TASK on r2SCAN geometries gives AlSb (F-43m) at a substitutional C doping level of 5.4×10²⁰ cm⁻³ (Sb-site dopant fraction x = 3.12%) (non-SOC calculation, ordered array of charge-neutral dopants, undoped r2SCAN+rVV10 cell parameters) (remark: not checked against measurements) a doping-induced energy shift of the bottom level of the split CB edge manifold of -0.030 eV, a spectral weight of the lowest sublevel of the split CBM of 74 %, an energy of the second-lowest split conduction-band-edge level in the doped crystal relative to the undoped edge of 0.101 eV and a spectral weight carried by the second-lowest level arising from the conduction-band-edge splitting of 12 %.

HSE06 on r2SCAN geometries gives AlP (F-43m) at a substitutional S doping level of 7.6×10²⁰ cm⁻³ (P-site dopant fraction x = 3.12%) (periodic dopants in charge state q = 0, undoped lattice parameters from r2SCAN, w/o SOC) (remark: not checked against measurements) a doping-induced energy shift of the bottom level of the split CB edge manifold of -0.162 eV, a spectral weight of the lowest sublevel of the split CBM of 32 %, an energy of the second-lowest split conduction-band-edge level in the doped crystal relative to the undoped edge of -0.017 eV and a spectral weight carried by the second-lowest level arising from the conduction-band-edge splitting of 67 %.

LAK on r2SCAN geometries predicts that rhombohedral InGaZnO4 (R3m) with Pb substituting for 11.1% of the In (1.4×10²¹ dopants per cm³) (crystalline, separate Ga and Zn layers, periodic dopants (q = 0), undoped r2SCAN cell, w/o SOC) (remark: not checked against measurements; its carriers are neither clearly free nor bound; the conduction band edge is ill-defined) has a doping-induced shift of the lowest majority-spin CBM sublevel of -0.955 eV, a spectral weight of the lowest CBM-derived majority-spin level of 50 %, a dopant-induced energy shift of the second-lowest level arising from conduction-band-edge splitting in the majority-spin channel of 0.674 eV and a spectral weight of the second-lowest component of the split conduction band edge, spin majority of 49 %.

LAK on r2SCAN geometries predicts that 3C-SiC (F-43m) containing 1.5×10²¹ cm⁻³ of substitutional Pb_C (3.12% of the C sublattice) (periodic dopants in charge state q = 0, undoped lattice parameters from r2SCAN, w/o SOC) (remark: not checked against measurements; the conduction band edge is ill-defined) has a doping-induced energy shift of the bottom level of the split CB edge manifold of -0.539 eV, a spectral weight of the lowest sublevel of the split CBM of 30 %, an energy of the second-lowest split conduction-band-edge level in the doped crystal relative to the undoped edge of 0.151 eV and a spectral weight carried by the second-lowest level arising from the conduction-band-edge splitting of 64 %.

TASK on r2SCAN geometries predicts that AlAs (F-43m) with Te on 3.12% of the As sites (6.8×10²⁰ cm⁻³) (periodic array of neutral dopants, at the undoped r2SCAN lattice, no spin-orbit coupling) (remark: not checked against measurements) has a doping-induced energy shift of the bottom level of the split CB edge manifold of -0.225 eV, a spectral weight of the lowest sublevel of the split CBM of 33 %, an energy of the second-lowest split conduction-band-edge level in the doped crystal relative to the undoped edge of -0.027 eV and a spectral weight carried by the second-lowest level arising from the conduction-band-edge splitting of 67 %.

HSE06 on r2SCAN geometries gives AlSb (F-43m) at a substitutional C doping level of 5.4×10²⁰ cm⁻³ (Al-site dopant fraction x = 3.12%) (non-SOC calculation, ordered array of charge-neutral dopants, undoped r2SCAN+rVV10 cell parameters) (remark: not checked against measurements) a doping-induced shift of the lowest majority-spin CBM sublevel of -0.028 eV, a spectral weight of the lowest CBM-derived majority-spin level of 78 %, a dopant-induced energy shift of the second-lowest level arising from conduction-band-edge splitting in the majority-spin channel of 0.163 eV and a spectral weight of the second-lowest component of the split conduction band edge, spin majority of 15 %.

TASK on r2SCAN geometries gives In_Zn-doped cubic ZnS (F-43m) at 3.12% Zn-site occupancy (8.0×10^20 cm^-3) (periodic dopants in charge state q = 0, undoped lattice parameters from r2SCAN, w/o SOC) (remark: not checked against measurements; the conduction band edge is ill-defined) a doping-induced shift of the lowest sublevel of the split Ec (minority spin, ↓) of -0.326 eV, a spectral weight of the lowest component of the split conduction band minimum in the minority-spin channel of 55 %, an energy of the second-lowest minority-spin CBM-derived level relative to the undoped CBM of 0.221 eV and a spectral weight of the second-lowest minority-spin level derived from the conduction-band edge of 43 %.

r2SCAN on r2SCAN+rVV10 geometries gives WSe2 (2H polytype, P63/mmc) containing 6.7×10²⁰ Hf atoms per cm³ on 4.17% of its W lattice sites (periodically doped bulk layered solid, neutral dopants, cell held at the pristine r2SCAN+rVV10 size and shape, no spin-orbit interaction) (remark: not checked against measurements) a doping-induced energy shift of the bottom level of the split CB edge manifold of -0.014 eV, a spectral weight of the lowest sublevel of the split CBM of 37 %, an energy of the second-lowest split conduction-band-edge level in the doped crystal relative to the undoped edge of 0.049 eV, a spectral weight carried by the second-lowest level arising from the conduction-band-edge splitting of 29 %, a 3rd-lowest CBM sublevel shift (doped minus undoped) of 0.121 eV and a percentage spectral weight of the third-lowest split CBM level of 29 %.